First-principles data

Crystal & System & Method & Remark & Result \\
\hline
LaAlO$_{3}$ (amorphous) & reaction La-O + NH3 → La-NH2 + H-O of one molecule with one La-O bond, min. found across such bonds & r2SCAN+rVV10 & barely checked against measurements; a learned potential made the glass; probably about 0.2 eV too low, to judge by coupled cluster on molecules; the search is unsure in glasses with a metal; the attacked bond doesn't fully break & E$_{TS}$ (vs. free gas + empty glass) -0.47 eV \\
bare Cu(111) slab & reaction [C2H3O2]* + Hf(MeCp)2Me(OMe) → Me* + [C2H3O2]Hf(MeCp)2(OMe)* (Hf(MeCp)2Me(OMe) = methoxo(methyl)bis(methylcyclopentadienyl)hafnium) at a full inhibitor layer of acetic acid (bound by AcOH → C2H3O2* + ½ H2; 6.7 per nm²), less one molecule per cell,, surface cell area 1.48 nm² & r2SCAN+rVV10 & not checked against measurements; an unconfirmed saddle & E$_{TS}$ relative to the separated reactants 0.53 eV; activation barrier from the adsorbed state 1.30 eV \\
bare Ru(0001) slab & reaction Hf(NEtMe)4 → C12H31HfN4* + H* (by C-H scission; Hf(NEtMe)4 = tetrakis(ethylmethylamido)hafnium) at a full inhibitor layer of butanal (bound by butanal → C4H7O* + ½ H2; 3.8 per nm²), surface cell area 1.57 nm² & r2SCAN+rVV10 & not checked against measurements; an unconfirmed saddle; the inhibitors move aside, over an unknown barrier & E$_{TS}$ relative to the separated reactants 0.44 eV; activation barrier from the adsorbed state 1.29 eV; ΔE‡ shift of the TS level by the inhibitor (inhibited − uninhibited, best site on each) 3.90 eV \\
amorphous SiO2 with 4.1 OH per nm² & reaction O-[C5H13O2Si]* + MoO2Cl2 → O-MoOCl2(O[C5H13O2Si])* at a full inhibitor layer of trimethoxy(propyl)silane (bound by Si(nPr)(OMe)3 + H* → SiC5H13O2* + CH4O; 2.8 per nm²), 1.45 nm² cell & r2SCAN+rVV10 & not checked against measurements; one patch of a glass that a learned potential made; the slab has a lower form & E$_{TS}$ relative to the separated reactants 0.80 eV; activation barrier from the adsorbed state 1.23 eV; reaction energy with the products still adsorbed, referenced to the separated reactants -0.25 eV \\
amorphous Hf2Si2O5N2 & reaction Hf-N + H2O → Hf-OH + H-N of one molecule with one Hf-N bond, at one 2.01 Å bond picked for a low transition state, with the attacked Hf bonded to 3 O and 2 N, and the leaving N to 4 Hf at angles of 96°, 103° and 151° to the bond & r2SCAN on r2SCAN+rVV10 geometries & barely checked against measurements; a learned potential made the glass; other bonds change too; probably about 0.2 eV too low, to judge by coupled cluster on molecules; the search is unsure in glasses with a metal; the attacked bond doesn't fully break & E$_{TS}$ (vs. free gas + empty glass) -0.43 eV; E$_{act}$ with respect to the molecule's most favorable state next to the bond 0.16 eV \\
NH$_{2}$/NH-terminated amorphous Si$_{3}$N$_{4}$ (4.3 NH$_{2}$/nm², 4.3 NH/nm²) & reaction Mo(CO)6 → Mo(CO)5* + CO at a full inhibitor layer of pivalic acid (bound by tBuCOOH + NH2* → C5H9O2* + NH3; 3.4 per nm²), less one molecule per cell,, surface cell area 1.16 nm² & optB88-vdW//r2SCAN+rVV10 & not checked against measurements; its edge-sharing tetrahedra may be unusually reactive; one patch of a glass that a learned potential made; the slab has a lower form & E$_{TS}$ relative to the separated reactants 0.95 eV; activation barrier from the adsorbed state 1.76 eV; ΔE‡ shift of the TS level by the inhibitor (inhibited − uninhibited, best site on each) 0.52 eV; reaction energy with the products still adsorbed, referenced to the separated reactants 0.33 eV; reaction energy from the separated reactants to the separated products 0.34 eV \\
OH-terminated amorphous Al$_{2}$O$_{3}$ (7.2 OH nm⁻²) & reaction [C6H6N]* + WF6 → F* + [C6H6N]WF5 at a full inhibitor layer of aniline (bound by aniline + OH* → C6H6N* + H2O; 4.5 per nm²), surface cell area 1.11 nm² & HSE06-D3(BJ)//r2SCAN+rVV10 & not checked against measurements; from a constrained structure, not a true saddle; one patch of a glass that a learned potential made; the slab has a lower form; the top may be a constrained point on the way into the layer & E$_{TS}$ relative to the separated reactants 1.42 eV; activation barrier from the adsorbed state 1.71 eV \\
bare W(110) slab & reaction [CHO2]* + HfCl4 → Cl* + [CHO2]HfCl3* at a full inhibitor layer of HCOOH (bound by HCOOH → CHO2* + ½ H2; 7.4 per nm²), surface cell area 1.48 nm² & rev-vdW-DF2//r2SCAN+rVV10 & not checked against measurements; from a constrained structure, not a true saddle & E$_{TS}$ relative to the separated reactants 0.76 eV; activation barrier from the adsorbed state 2.19 eV \\
OH-terminated amorphous HfO$_{2}$ (6.7 OH nm⁻²) & reaction [C5H7O2]* + Hf(MeCp)2Me(OMe) → Me* + [C5H7O2]Hf(MeCp)2(OMe)* (Hf(MeCp)2Me(OMe) = methoxo(methyl)bis(methylcyclopentadienyl)hafnium) at a full inhibitor layer of acetylacetone (enol) (bound by Hacac + OH* → C5H7O2* + H2O; 3.3 per nm²), less one molecule per cell,, surface cell area 1.19 nm² & ωB97M-V//r2SCAN+rVV10 & not checked against measurements; one patch of a glass that a learned potential made & E$_{TS}$ relative to the separated reactants 1.51 eV; activation barrier from the adsorbed state 2.49 eV \\
hydrogenated amorphous silicon carbonitride (SiCN:H) with 39% H (modelled as Si36N22C28H54) & reaction Si-C + HCl → Si-Cl + H-C of one molecule with one Si-C bond, mean over 2 typical bonds & rev-vdW-DF2 on r2SCAN+rVV10 geometries & barely checked against measurements; the glass is a bond-switching model; probably about 0.2 eV too low, to judge by coupled cluster on molecules; many such bonds gave no path; the molecule may have easier ways to react & E$_{TS}$ (vs. free gas + empty glass) 1.88 eV; E$_{act}$ with respect to the molecule's most favorable state next to the bond 2.14 eV \\
organosilicate glass (SiCOH) with CH2 as a quarter of its bridges (modelled as Si32C16O48H32) & reaction Si-C + NH3 → Si-NH2 + H-C of one molecule with one Si-C bond, at one 1.86 Å bond picked for a low transition state, with the attacked Si bonded to 2 O and 2 C, and the leaving C to 2 H and 2 Si at angles of 105°, 106° and 126° to the bond & PBE0-D3(BJ) on r2SCAN+rVV10 geometries & barely checked against measurements; the glass is a bond-switching model; probably about 0.2 eV too low, to judge by coupled cluster on molecules & E$_{TS}$ (vs. free gas + empty glass) 1.65 eV; E$_{act}$ with respect to the molecule's most favorable state next to the bond 2.02 eV \\
a-SiBCN containing 8 at.% H (Si$_{28}$B$_{24}$N$_{54}$C$_{8}$H$_{10}$ cell) & reaction Si-N + NH3 → Si-NH2 + H-N of one molecule with one Si-N bond, min. found across such bonds & r2SCAN on r2SCAN+rVV10 geometries & barely checked against measurements; the glass is a bond-switching model; this glass's gap and easiest reactions may be those of defects; probably about 0.2 eV too low, to judge by coupled cluster on molecules & E$_{TS}$ (vs. free gas + empty glass) -0.49 eV \\
bare Co(0001) slab & reaction MoO2Cl2 → MoO2Cl* + Cl* at a full inhibitor layer of acetic acid (bound by AcOH → C2H3O2* + ½ H2; 6.8 per nm²), surface cell area 1.47 nm² & rev-vdW-DF2//r2SCAN+rVV10 & not checked against measurements; the top may be a constrained point on the way into the layer & E$_{TS}$ relative to the separated reactants 0.55 eV \\
bare Mo(110) slab & reaction Mo(CO)6 → Mo(CO)6* (between the inhibitors) at a full inhibitor layer of C6H6 (bound by C6H6 → C6H5* + ½ H2; 2.6 per nm²), surface cell area 1.54 nm² & rev-vdW-DF2//r2SCAN+rVV10 & not checked against measurements; the inhibitors move aside, over an unknown barrier; the top may be a constrained point on the way into the layer & E$_{TS}$ relative to the separated reactants 0.43 eV; activation barrier from the adsorbed state 0.87 eV \\
OH-terminated amorphous TiO$_{2}$ (4.1 OH nm⁻²) & reaction O-H* + Ru(EtCp)2 → O-Ru(EtCp)* + EtCpH (Ru(EtCp)2 = bis(ethylcyclopentadienyl)ruthenium) at a full inhibitor layer of pyridine (bound by pyridine + H* → C5H6N*; 1.4 per nm²), less one molecule per cell,, surface cell area 1.46 nm² & rev-vdW-DF2//r2SCAN+rVV10 & not checked against measurements; one patch of a glass that a learned potential made & E$_{TS}$ relative to the separated reactants 1.01 eV; activation barrier from the adsorbed state 1.81 eV; ΔE‡ shift of the TS level by the inhibitor (inhibited − uninhibited, best site on each) 0.55 eV; reaction energy with the products still adsorbed, referenced to the separated reactants 0.31 eV; reaction energy from the separated reactants to the separated products 1.15 eV \\
hydroxylated m-ZrO$_{2}$(-111) with 4.5 × 10¹⁴ bridging OH/cm² & reaction O-H* + MoCl5 → O-MoCl4* + HCl at a full inhibitor layer of acetylacetone (enol) (bound by Hacac + OH* → C5H7O2* + H2O; 3.0 per nm²), less one molecule per cell,, surface cell area 1.33 nm² & HSE06-D3(BJ)//r2SCAN+rVV10 & not checked against measurements; from a constrained structure, not a true saddle; the reference layer relaxed to a lower form; the top may be a constrained point on the way into the layer & E$_{TS}$ relative to the separated reactants -0.57 eV; ΔE‡ shift of the TS level by the inhibitor (inhibited − uninhibited, best site on each) 1.87 eV \\